Calculated properties

monoclinic MgPb2SnSe4 (C2/m, #12)
functional: TM
remark: doubtful: it includes the strain energy of another functional's geometry
formation energy: -0.69 eV/atom

trigonal Pt5S4Se6 (P3m1, #156)
functional: PET-MAD-S 1.6+D3(BJ) (machine-learned potential)
formation energy: -0.48 eV/atom

orthorhombic Ta5Si (Cmmm, #65)
functional: OFR2
remark: doubtful: it includes the strain energy of another functional's geometry
formation energy: -0.13 eV/atom
experiment: Ta5Si (phase not stated): formation enthalpy = -135 kJ/mol (298 K)

monoclinic Ga3AlP2NAs (Pm, #6)
functional: rMS-RPBEl
formation energy: -0.27 eV/atom